r2SCAN ΔSCF on HSE06 geometries run on SiO2 on the polar faces of 4H-SiC, Si atom (bonded to 1 O at 1.64 Å, 2 C at 1.90 to 1.98 Å and 1 Si at 2.40 Å; 1.9 Å from the defect's centre; 0.6 Å into the 4H-SiC from the interface at the Si face (0001) of 4H-SiC) at a C vacancy (charge -2; 1.3 Å into the 4H-SiC from the interface at the Si face (0001) of 4H-SiC) in a stack (remark: atoms' shifts narrowly missed their lab check; one small model of the interface; the frozen core made Si's shifts 12% too large in test molecules) finished: defect-induced shift in the Si 2p binding energy of the same atom = -1.99 eV